formula & space group & case & theory & remark & result \\
\hline
hexagonal Ru & P6$_{3}$/mmc, hexagonal & substitutional Al-Al pair on Ru sites, 3.77 Å pair in a 96-site cell, parent sites 3.79 Å apart, 4 host atoms common to both first shells & PBEsol on rescaled r2SCAN geometries & the same calculation in r2SCAN missed its lab check on indium's pairs in Cu and Ag; the interaction reaches far, so further shells and periodic images may matter & binding energy of the complex (positive if association is favoured) -0.009 eV \\
cubic Cu & Fm-3m, cubic & Ru_Cu + N_i defect complex, 108-site cell, d$_{pair}$ = 4.08 Å, 1 host neighbor in common, CN(N–Cu) = 6 & PBEsol on rescaled r2SCAN geometries & not checked against measurements; may not be converged with the k-mesh & binding energy of the complex (positive if association is favoured) 0.012 eV \\
Ti adatom on a free-standing 1H-WSe$_{2}$ monolayer containing a single top-layer Se vacancy & - & - & RPBE on r2SCAN+rVV10 geometries & the same calculation in r2SCAN+rVV10 missed its lab check & binding energy at the most stable site, relative to the free atom (positive = bound) 4.52 eV; energy at the penetration transition state, referenced to the free atom -0.79 eV; ΔE at the most stable site, relative to an adatom on the defect-free sheet -3.34 eV; energy change from an adatom on the pristine sheet to the transition state for crossing the sheet 0.40 eV \\
single Ti atom on freestanding graphene containing a 21.8° tilt grain boundary composed of 5-7 rings & - & - & r2SCAN+rVV10 & this method missed its lab check & binding energy at the most stable site, relative to the free atom (positive = bound) 2.50 eV; energy at the penetration transition state, referenced to the free atom 2.11 eV; most favorable site energy measured from bulk titanium 2.38 eV; transition-state energy for passing through the sheet, relative to bulk Ti 6.99 eV; ΔE at the most stable site, relative to an adatom on the defect-free sheet -1.00 eV; energy change from an adatom on the pristine sheet to the transition state for crossing the sheet 3.61 eV \\
Au atom adsorbed on free-standing graphene containing a divacancy with 4 O-for-C substitutions around its edge & - & - & rev-vdW-DF2 on r2SCAN+rVV10 geometries & the same calculation in r2SCAN+rVV10 missed its lab check & binding energy at the most stable site, relative to the free atom (positive = bound) 1.07 eV; energy at the penetration transition state, referenced to the free atom 1.30 eV; ΔE at the most stable site, relative to an adatom on the defect-free sheet -0.70 eV; energy change from an adatom on the pristine sheet to the transition state for crossing the sheet 1.68 eV \\
one Re atom on free-standing graphene with a Stone-Wales defect & - & - & rev-vdW-DF2 on r2SCAN+rVV10 geometries & the same calculation in r2SCAN+rVV10 missed its lab check; a second code binds it more weakly & binding energy at the most stable site, relative to the free atom (positive = bound) 3.01 eV; energy at the penetration transition state, referenced to the free atom 0.07 eV \\
cubic Mo & Im-3m, cubic & Ti_Mo + H_i defect complex, 108-atom host supercell & DFT (r2SCAN) & not checked against measurements & maximum binding energy among the configurations examined (attraction positive) 0.245 eV \\
one Cr atom on free-standing monolayer 1H-MoS2 with two S vacancies, one in each face and as close as they can be & - & - & RPBE on r2SCAN+rVV10 geometries & the same calculation in r2SCAN+rVV10 missed its lab check & binding energy at the most stable site, relative to the free atom (positive = bound) 2.08 eV; ΔE at the most stable site, relative to an adatom on the defect-free sheet -1.25 eV \\
one Mo atom on free-standing monolayer 1H-MoSe2 with one Mo vacancy & - & - & rev-vdW-DF2 on r2SCAN+rVV10 geometries & the same calculation in r2SCAN+rVV10 missed its lab check & binding energy at the most stable site, relative to the free atom (positive = bound) 12.64 eV; energy at the penetration transition state, referenced to the free atom -4.72 eV; ΔE at the most stable site, relative to an adatom on the defect-free sheet -11.52 eV; energy change from an adatom on the pristine sheet to the transition state for crossing the sheet -3.60 eV \\
one Mo atom on free-standing pristine monolayer GaS & - & - & rev-vdW-DF2 on r2SCAN+rVV10 geometries & the same calculation in r2SCAN+rVV10 missed its lab check & binding energy at the most stable site, relative to the free atom (positive = bound) 3.26 eV \\
single Mn adatom on a defect-free, free-standing h-BN monolayer & - & - & RPBE on r2SCAN+rVV10 geometries & the same calculation in r2SCAN+rVV10 missed its lab check & binding energy at the most stable site, relative to the free atom (positive = bound) -0.07 eV; energy at the penetration transition state, referenced to the free atom 5.99 eV \\
free-standing defect-free H-phase MoS$_{2}$ monolayer with one Au adatom, at 4% biaxial tensile strain & - & - & rev-vdW-DF2 on r2SCAN+rVV10 geometries & the same calculation in r2SCAN+rVV10 missed its lab check & binding energy at the most stable site, relative to the free atom (positive = bound) 0.94 eV; energy at the penetration transition state, referenced to the free atom 2.25 eV \\
single In atom on freestanding monolayer h-BN with a tetravacancy (one N and its three nearest neighbours missing) & - & - & RPBE on r2SCAN+rVV10 geometries & the same calculation in r2SCAN+rVV10 missed its lab check & binding energy at the most stable site, relative to the free atom (positive = bound) 4.07 eV; ΔE at the most stable site, relative to an adatom on the defect-free sheet -4.18 eV \\
single Bi atom on freestanding 1T-HfSe$_{2}$ monolayer with one Se vacancy in the top Se layer & - & - & r2SCAN+rVV10 & this method missed its lab check; may not be converged & binding energy at the most stable site, relative to the free atom (positive = bound) 2.96 eV; energy at the penetration transition state, referenced to the free atom 1.42 eV; most favorable site energy measured from bulk bismuth -0.41 eV; transition-state energy for passing through the sheet, relative to bulk Bi 3.97 eV; ΔE at the most stable site, relative to an adatom on the defect-free sheet -2.69 eV; energy change from an adatom on the pristine sheet to the transition state for crossing the sheet 1.68 eV \\
one Ir atom on freestanding graphene with a single C vacancy surrounded by 3 substitutional N atoms in place of its rim atoms & - & - & HSE06+rVV10 on r2SCAN+rVV10 geometries & the same calculation in r2SCAN+rVV10 missed its lab check & binding energy at the most stable site, relative to the free atom (positive = bound) 3.99 eV; energy at the penetration transition state, referenced to the free atom -1.77 eV; ΔE at the most stable site, relative to an adatom on the defect-free sheet -2.82 eV; energy change from an adatom on the pristine sheet to the transition state for crossing the sheet -0.59 eV \\
one Pb atom on free-standing pristine monolayer 1T-PtSe2 & - & - & HSE06+rVV10 on r2SCAN+rVV10 geometries & the same calculation in r2SCAN+rVV10 missed its lab check; may not be converged & binding energy at the most stable site, relative to the free atom (positive = bound) 1.98 eV; energy at the penetration transition state, referenced to the free atom 1.28 eV \\
one Ag atom on free-standing pristine monolayer InSe & - & - & rev-vdW-DF2 on r2SCAN+rVV10 geometries & the same calculation in r2SCAN+rVV10 missed its lab check; may not be converged & binding energy at the most stable site, relative to the free atom (positive = bound) 0.86 eV; energy at the penetration transition state, referenced to the free atom -0.03 eV \\
one Ni atom on free-standing monolayer 1H-MoS2 with two neighbouring S vacancies in the upper face & - & - & HSE06+rVV10 on r2SCAN+rVV10 geometries & the same calculation in r2SCAN+rVV10 missed its lab check & binding energy at the most stable site, relative to the free atom (positive = bound) 3.47 eV; ΔE at the most stable site, relative to an adatom on the defect-free sheet -1.16 eV \\
single Na atom on freestanding 1H-WS$_{2}$ monolayer with two adjacent S column vacancies (four S atoms missing) & - & - & rev-vdW-DF2 on r2SCAN+rVV10 geometries & the same calculation in r2SCAN+rVV10 missed its lab check & binding energy at the most stable site, relative to the free atom (positive = bound) 2.25 eV; energy at the penetration transition state, referenced to the free atom 2.67 eV; ΔE at the most stable site, relative to an adatom on the defect-free sheet -1.49 eV; energy change from an adatom on the pristine sheet to the transition state for crossing the sheet 3.42 eV \\
single Fe atom on unsupported 1H-phase WS$_{2}$ monolayer with one substitutional O at an upper-face S site & - & - & HSE06+rVV10 on r2SCAN+rVV10 geometries & the same calculation in r2SCAN+rVV10 missed its lab check & binding energy at the most stable site, relative to the free atom (positive = bound) 0.64 eV; energy at the penetration transition state, referenced to the free atom 2.68 eV; ΔE at the most stable site, relative to an adatom on the defect-free sheet -0.01 eV; energy change from an adatom on the pristine sheet to the transition state for crossing the sheet 3.31 eV \\
Bi adatom on a free-standing h-BN monolayer with a 21.8° 5-7 grain boundary with B-B bonds & - & - & HSE06+rVV10 on r2SCAN+rVV10 geometries & the same calculation in r2SCAN+rVV10 missed its lab check & binding energy at the most stable site, relative to the free atom (positive = bound) 0.28 eV; energy at the penetration transition state, referenced to the free atom 7.55 eV; ΔE at the most stable site, relative to an adatom on the defect-free sheet -0.10 eV; energy change from an adatom on the pristine sheet to the transition state for crossing the sheet 7.73 eV \\
one Ir atom on free-standing monolayer 1H-TaS2 with two S vacancies, one in each face and as close as they can be & - & - & RPBE on rev-vdW-DF2 geometries & the same calculation in r2SCAN+rVV10 missed its lab check & binding energy at the most stable site, relative to the free atom (positive = bound) 7.18 eV; energy at the penetration transition state, referenced to the free atom -5.48 eV; ΔE at the most stable site, relative to an adatom on the defect-free sheet -2.70 eV; energy change from an adatom on the pristine sheet to the transition state for crossing the sheet -1.00 eV \\
single iridium adatom on suspended monolayer GaS without defects & - & - & RPBE on r2SCAN+rVV10 geometries & the same calculation in r2SCAN+rVV10 missed its lab check & binding energy at the most stable site, relative to the free atom (positive = bound) 4.89 eV; energy at the penetration transition state, referenced to the free atom -2.10 eV \\
one Y atom on free-standing monolayer 1H-MoS2 with two neighbouring S vacancies in the upper face & - & - & rev-vdW-DF2 on r2SCAN+rVV10 geometries & the same calculation in r2SCAN+rVV10 missed its lab check; a site away from the opening is lower & binding energy at the most stable site, relative to the free atom (positive = bound) 5.81 eV; ΔE at the most stable site, relative to an adatom on the defect-free sheet -3.28 eV \\
cubic Al & Fm-3m, cubic & interstitial oxygen paired with off-centre substitutional sulfur on the aluminum site, supercell of 108 sites, pair distance 2.94 Å, 1 shared host neighbour, O with 4 and S with 3 neighbouring Al & RPBE on rescaled r2SCAN geometries & not checked against measurements; takes r2SCAN's k-mesh correction, which is too large for this functional; may include binding to the vacancy beside S & binding energy of the complex (positive if association is favoured) 0.218 eV \\
isolated Cu atom on suspended single-layer h-BN containing a hexavacancy (one hexagonal ring removed) & - & - & RPBE on r2SCAN+rVV10 geometries & the same calculation in r2SCAN+rVV10 missed its lab check & binding energy at the most stable site, relative to the free atom (positive = bound) 3.34 eV; ΔE at the most stable site, relative to an adatom on the defect-free sheet -3.46 eV \\
single Hf atom on defective monolayer h-BN (free-standing, single N vacancy) & - & - & HSE06+rVV10 on r2SCAN+rVV10 geometries & the same calculation in r2SCAN+rVV10 missed its lab check; a lower state that displaces an atom of the sheet isn't counted & binding energy at the most stable site, relative to the free atom (positive = bound) 3.88 eV; ΔE at the most stable site, relative to an adatom on the defect-free sheet -3.10 eV \\
Ca atom adsorbed on free-standing graphene containing a divacancy with 4 N-for-C substitutions around its edge & - & - & HSE06+rVV10 on r2SCAN+rVV10 geometries & the same calculation in r2SCAN+rVV10 missed its lab check & binding energy at the most stable site, relative to the free atom (positive = bound) 6.24 eV; energy at the penetration transition state, referenced to the free atom -4.13 eV; ΔE at the most stable site, relative to an adatom on the defect-free sheet -5.34 eV; energy change from an adatom on the pristine sheet to the transition state for crossing the sheet -3.23 eV \\
lone Sr atom on a substrate-free pristine 1T-SnS$_{2}$ single layer & - & - & rev-vdW-DF2 on r2SCAN+rVV10 geometries & the same calculation in r2SCAN+rVV10 missed its lab check & binding energy at the most stable site, relative to the free atom (positive = bound) 4.11 eV; energy at the penetration transition state, referenced to the free atom -1.69 eV \\
Au adatom on a free-standing 1H-MoSe$_{2}$ monolayer with a V_Se2 column vacancy (top and bottom Se of the same column missing) & - & - & RPBE on r2SCAN+rVV10 geometries & the same calculation in r2SCAN+rVV10 missed its lab check & binding energy at the most stable site, relative to the free atom (positive = bound) 1.80 eV; energy at the penetration transition state, referenced to the free atom 0.83 eV; ΔE at the most stable site, relative to an adatom on the defect-free sheet -1.47 eV; energy change from an adatom on the pristine sheet to the transition state for crossing the sheet 1.15 eV \\
single Ru atom on unsupported graphene with a six-carbon pore, one hexagon in size, whose 6 pore-edge atoms are substituted by N & - & - & rev-vdW-DF2 on r2SCAN+rVV10 geometries & the same calculation in r2SCAN+rVV10 missed its lab check & binding energy at the most stable site, relative to the free atom (positive = bound) 5.10 eV; ΔE at the most stable site, relative to an adatom on the defect-free sheet -3.27 eV \\
one Au atom on free-standing single-layer h-BN with one missing B atom, under 2% biaxial tensile strain & - & - & RPBE on r2SCAN+rVV10 geometries & the same calculation in r2SCAN+rVV10 missed its lab check & binding energy at the most stable site, relative to the free atom (positive = bound) 2.94 eV; energy at the penetration transition state, referenced to the free atom -2.21 eV; ΔE at the most stable site, relative to an adatom on the defect-free sheet -3.10 eV; energy change from an adatom on the pristine sheet to the transition state for crossing the sheet -2.38 eV \\